DFT results

Compound; Space group; Case; Method; Remark; Result
monoclinic HfO2; P21/c; C on O's site next to C on O's site, charge -1, spin 1/2, on the O site with 4 Hf at a mean 2.20 Å and the O site with 3 Hf at a mean 2.08 Å, about C1 symmetry, nucleus: O with 3 Hf at 2.02 to 2.14 Å, 2.97 Å from the atom with the most spin; HSE06; -; "principal ¹⁷O hyperfine value (smallest in size) -1.73 MHz; principal ¹⁷O hyperfine value (middle in size) -1.82 MHz; principal ¹⁷O hyperfine value (largest in size) -11.7 MHz; core-polarization part of the isotropic ¹⁷O hyperfine coupling 2.45 MHz"
Al(CH3)2Cl adsorbed on the Al/Ir-terminated IrAl(110) surface; -; -; detailed balance with unit sticking on optB88-vdW//rev-vdW-DF2; the same calculation in rev-vdW-DF2 missed its lab check on binding energies; "log10 of the desorption rate constant in s⁻¹ (200 °C) -0.6; log10 of the desorption rate constant in s⁻¹ (300 °C) 2.7; log10 of the desorption rate constant in s⁻¹ (400 °C) 4.9"
clean (0001) facet of Ru; -; "reaction [C2H5S]* + Ru(tmm)(CO)3 → [C2H5S]Ru(tmm)(CO)2* + CO (Ru(tmm)(CO)3 = tricarbonyl(trimethylenemethane)ruthenium) at a full inhibitor layer of ethanethiol (bound by EtSH → C2H5S* + ½ H2; 6.3 per nm²), 1.57 nm² cell"; r2SCAN+rVV10; "not checked against measurements; from a constrained structure, not a true saddle"; "transition-state energy (relative to the separated reactants) 4.82 eV; activation barrier (from the adsorbed state) 5.25 eV"
reaction Rh(EtCp)(CO)2(g) + 37/4 O2(g) → Rh(s) + 7 CO2(g) + 2 CO(g) + 9/2 H2O(g); -; -; r2SCAN+rVV10//rev-vdW-DF2; this method missed its lab check, putting depositions too far uphill; "electronic reaction energy -36.23 eV; reaction free energy with each gas at 1 bar (200 °C) -38.08 eV; reaction free energy with each gas at 1 bar (300 °C) -38.49 eV; reaction free energy with each gas at 1 bar (400 °C) -38.90 eV"
isolated N⁰–Ru⁰ atom pair; -; lowest electronic state found, relative to the separate atoms; scalar-relativistic LDA; not checked against measurements; "interaction energy (0.45 Å apart) 841.1 eV; interaction energy (0.5 Å apart) 623.4 eV; interaction energy (0.6 Å apart) 347.3 eV; interaction energy (0.7 Å apart) 188.0 eV; interaction energy (0.8 Å apart) 99.53 eV; interaction energy (0.9 Å apart) 51.26 eV"
hydroxylated α-quartz SiO2(0001) (9.7 geminal silanols/nm²); -; ordered monolayer of the silanetriol C10H7F17O3Si (O-H* + R-Si(OH)3 → O-Si(OH)2R* + H2O, R = 1H,1H,2H,2H-perfluorodecyl); optB88-vdW on rev-vdW-DF2 geometries; "not checked against measurements; the silanes aren't cross-linked; a small difference, which magnifies errors"; reaction energy per added molecule (on going from 2.44 to 3.25 per nm², negative if favourable) -0.8 eV
4H-SiC; -; B_Si-O_C complex, 4H polytype, charge 0, spin 1/2, on the hexagonal site of C and the quasi-cubic site of Si, about Cs symmetry, nucleus: Si with 1 O at 1.85 Å and 3 C at 1.85 to 1.86 Å, 3.6 Å from the atom with the most spin, mean of 2 alike; PBEsol on HSE06 geometries; -; net spin on the atom (in its Voronoi cell) 0.042 electrons
intermediate IM1 of aqueous-phase Si-N bond hydrolysis facilitated by H3PO4 in the Si3N4 model cluster Si(OH)3-NHSiH3; -; "3 further explicit waters, etchant at 1 mol/L, associative path; at this point: adduct"; ωB97M-V/SMD//B3LYP-D4; -; "Si-N Wiberg bond order (bond to the leaving group) 0.44; intrinsic atomic orbital charge on the central Si 1.86 e; intrinsic atomic orbital charge on the leaving N -0.93 e"
wurtzite GaN with 33.3% Er on the cation sublattice; -; stress-free, one quasi-random Ga32Er16N48 cell; HSE06; not checked against measurements; "lattice constant a 3.394 Å; lattice constant c 5.304 Å"
ligand redistribution Rh(CH2CHCH2)(CO)2(g) + AlCl3(g) → RhCl(CO)2(g) + Al(CH2CHCH2)Cl2(g); -; -; transition-state theory with Eckart tunneling on ωB97M-V//ωB97X-D3(BJ); "not checked against measurements; in ωB97M-V at 300 °C it's limited by the products' separation, so only an upper bound; overstated, as the saddle lies below the reactants"; "log10 of the rate constant in cm³ molecule⁻¹ s⁻¹ (100 °C, high-pressure limit) -30.6; log10 of the rate constant in cm³ molecule⁻¹ s⁻¹ (200 °C, high-pressure limit) -25.7; log10 of the rate constant in cm³ molecule⁻¹ s⁻¹ (300 °C, high-pressure limit) -22.6; log10 of the rate constant in cm³ molecule⁻¹ s⁻¹ (400 °C, high-pressure limit) -20.3"
SiHCl adsorbed on Cu(111); -; -; rev-vdW-DF2; -; "net Bader charge on the adsorbate 0.10 e; work function change on adsorption (one adsorbate per 0.9 nm²) 0.15 eV; highest harmonic wavenumber of the adsorbate 2085 cm-1"
gaseous BMe(OMe); -; name: methoxo(methyl)boron; ωB97M-V without VV10//ωB97X-D3(BJ); -; dipole moment 1.03 D
breaking of the Ga-N bond in [Ga(OH)3-NH2]⁻ (a model cluster for GaN under alkaline conditions) by H3PO4 in aqueous solution; -; 3 further explicit waters, etchant at 1 mol/L, a path on which the metal first binds the new group; r2SCAN-D4/SMD//B3LYP-D4; "this method missed its lab check; the metal has fewer neighbors than in many solids, so may react far more easily than its film; the metal may hold too few waters; ωB97M-V's barriers on metals are below measured ones"; "Gibbs energy barrier at 25 °C (largest rise from the reactants or any minimum reached first) 32.4 kJ/mol; log10 of the Eyring rate per bond in s⁻¹ (25 °C, 1 mol/L of etchant) 7.1"
Ru(Me-amd)2 adsorbed on Ru/Si-terminated CsCl-type RuSi(110); -; Me-amd: N,N'-dimethylacetamidinate; r2SCAN+rVV10//rev-vdW-DF2; the same calculation in rev-vdW-DF2 missed its lab check; formation energy (against Ru(s), CH4(g), NH3(g) and H2(g)) 8.05 eV
Si-O bond breaking by HF2⁻(aq) in SiO2 modeled as a Si(OSiH3)(OH)F-OSiH3 cluster; -; 3 further explicit waters, etchant at 1 mol/L, associative path; ωB97M-V/C-PCM//B3LYP-D4; "this method missed its lab check; the change with temperature is unreliable"; log10 of the Eyring rate per bond in s⁻¹ (80 °C, 1 mol/L of etchant) 4.7
an O vacancy in amorphous In-Ga-Zn oxide (In:Ga:Zn = 1:3:6); -; mean over O sites bonded to 4 Zn; r2SCAN; "a learned potential made the glass; not checked against measurements"; energy relative to the average O site (charge +2) -0.11 eV